Calculated properties

hydroxylated wurtzite ZnO(0001) (5.6 bridging OH/nm²), surface Zn atom (bonded to 4 O; 1.3 Å below the adsorbate-free surface's top heavy atom; one of 3 alike) beside the adsorbed product of the step O-ZnEt* + O3 → O-Zn(CH2CH2-OOOH)* (earlier: ZnEt2 binds at O-H and loses Et as C2H6), coverage 0.92 per nm²
functional: PBEsol ΔSCF on r2SCAN+rVV10 geometries
remark: its lab check passed, but had no case like this; the slab has an unscreened polarization field; the slab's own field lowers the top's lines by roughly 0.2 eV against the substrate's; its calibration, in a metal, may not carry over; the product may have lower forms
BE(Zn 2p3/2) relative to E_vac of the surface prior to adsorption (single-line experimental calibration): 1024.34 eV

bare a-InGaZnO4 surface, surface Zn atom (bonded to 3 O, and to C of the adsorbate; 1.7 Å below the adsorbate-free surface's top heavy atom) beside intact adsorbed Pt(MeCp)Me3, coverage 0.86 per nm²
functional: HSE06 ΔSCF on r2SCAN+rVV10 geometries
remark: its lab check passed, but had no case like this; one small patch, and a learned potential made the glass; its calibration, in a metal, may not carry over
BE(Zn 2p3/2) relative to E_vac of the surface prior to adsorption (single-line experimental calibration): 1027.54 eV